First-principles data

The band of the Ge-H stretch of GeH bonded to Ge and two Si (one mode per cell) at the reacting site before the step Cl* + H* → HCl(g) (at two bonded surface atoms (Ge-Cl and Ge-H)) on otherwise H-covered Si(110) (1.3 nm² cell) was studied in r²SCAN+rVV10, where its harmonic vibrational wavenumber ν̃ equals 2077 cm^-1, its 0→1 transition wavenumber (Morse oscillator estimate) equals 1996 cm^-1 and its ω_harm (D in place of H) equals 1478 cm^-1. The band of the antisymmetric Si-O stretch of O bonded to two Si (mixed with the rock of CH3 bonded to N; one mode per cell) at the reacting site after the step O-H* + SiMe2(NMe2)2 → O-SiMe(NMe2)2* + CH4 on α-cristobalite SiO2(101) surface with 4.9 single silanol groups per nm² (cell area 1.6 nm²) was studied in DFT (PBEsol) (remark: such values missed their lab check in r2SCAN+rVV10; the product may have lower forms), where its harmonic vibrational wavenumber ν̃ equals 1093 cm^-1. Carbon replacing oxygen in alpha-Al2O3 (space group R-3c, rhombohedral) (charge +3, C1 symmetry, local vibrational mode: the 2nd highest of 2, an asymmetric O-C-O stretch) was studied in DFT (r2SCAN) (remark: its lab check passed, but had no case like this; may lie within the host's longitudinal optical band), where its ω_harm equals 924 cm^-1, its harmonic frequency with ¹³C substituted for ¹²C at the defect C atom equals 908 cm^-1 and its harmonic LVM frequency with one ¹⁶O located 1.45 Å from the defect C replaced by ¹⁸O equals 914 cm^-1. The band of the N-H stretch of hydrogen-bonded NH2 bonded to Hf and Si (one mode per cell) at the reacting site after the step N-H* + Hf(OMe)4 → N-Hf(OMe)3* + MeOH on β-Si3N4(0001) (NH2: 6.0 nm⁻², NH: 6.0 nm⁻²) (cell area 1.5 nm²) was studied in rev-vdW-DF2 (remark: such values missed their lab check in r2SCAN+rVV10; the product may have lower forms), where its harmonic vibrational wavenumber ν̃ equals 3219 cm^-1. Within HSE06 at r²SCAN's lattice, a defect pair of magnesium replacing silicon and a silicon-on-carbon antisite defect in 4H-CSi (space group P63mc, hexagonal) (4H polytype, charge 0, C3v symmetry, local vibrational mode: the 2nd highest of 2, mostly of atoms other than the defect's Mg, 2-fold degenerate, in a phonon gap) (remark: its lab check passed, but had no case like this) is found to have an ω_harm of 647 cm^-1. Within ωB97X-D3(BJ), gaseous SbClBr2⁻ (doublet, anion of: dibromochloroantimony) is found to have a harmonic wave number ν̃ of vibration 1 of 6 in order of increasing energy of 28 cm^-1, a harmonic wave number ν̃ of vibration 2 of 6 in order of increasing energy of 59 cm^-1, a harmonic wave number ν̃ of vibration 3 of 6 in order of increasing energy of 113 cm^-1, a harmonic wave number ν̃ of vibration 4 of 6 in order of increasing energy of 155 cm^-1, a harmonic wave number ν̃ of vibration 5 of 6 in order of increasing energy of 168 cm^-1 and a harmonic wave number ν̃ of vibration 6 of 6 in order of increasing energy of 352 cm^-1. Within HSE06 at r²SCAN's lattice, Si on Hf's site next to interstitial H in monoclinic HfO2 (space group P21/c) (charge +1, C1 symmetry, local vibrational mode: the 3rd highest of 6, mainly a stretch of O-Si) (remark: its lab check passed, but had no case like this) is found to have an ω_harm of 962 cm^-1.